formula; system; functional; remark; E_removal (easiest site found, any ligands from the surface) [eV]
initially bare Ge(100), with buckled dimers (p(2×2)), after adsorbing 7.8 Cl per nm²; removal of one surface atom as GeCl3(g), 1.28 nm² cell; RPBE//r2SCAN+rVV10; "not checked against measurements; a rebuilt layer, which a real surface needn't reach; an upper bound"; 0.97